Computed values

[LAK on r²SCAN geometries] amorphous InGaZnO4 of low density (5.53 g/cm³), In atom (bonded to 6 O; to 5 O without the defect; 3.61 Å from the defect) at an O vacancy holding one H (charge +1; as H on metal; the missing O was bonded to 1 In, 2 Ga and 1 Zn; nearest metals Ga at 1.7 Å, In at 2.5 Å, Ga at 2.6 Å, Zn at 2.7 Å and Ga at 3.4 Å) (remark: such values missed their lab check, which had only other elements; a learned potential made the glass): QCC C_Q for In-115 = 175 MHz
[DFT (r2SCAN)] amorphous In-Ga-Zn oxide (In:Ga:Zn = 2:1:2), In atom (bonded to 5 O; 3.84 Å from the defect) at an O vacancy holding two H (charge +2; as one H on metal and a hydroxyl; the missing O was bonded to 2 In and 2 Zn; nearest metals In at 2.2 Å, In at 2.6 Å, Zn at 2.7 Å, Zn at 3.0 Å and In at 3.8 Å) (remark: such values missed their lab check, which had only other elements; a learned potential made the glass; the structure isn't a minimum in HSE06): QCC C_Q for In-115 = 116 MHz, quadrupolar asymmetry parameter η_Q = 0.61
[r²SCAN with semicore states] amorphous-phase In2O3, In atom (bonded to 5 O at 2.08 to 2.27 Å) (the higher in coupling of 2 such), defect-free, quenched sample 2 (remark: such values missed their lab check, which had only other elements; a learned potential made the glass): QCC C_Q for In-115 = 183 MHz
[LAK on r²SCAN geometries] amorphous In-Zn mixed oxide with a molar In-to-Zn ratio of 1:2, In atom (bonded to 5 O; 3.78 Å from the defect) at interstitial H (charge -1; as H on metal; nearest metals Zn at 1.7 Å, Zn at 1.8 Å, In at 2.1 Å, Zn at 3.1 Å and Zn at 3.7 Å) (remark: such values missed their lab check, which had only other elements; a learned potential made the glass; usually not the lowest form at this charge): QCC C_Q for In-115 = -106 MHz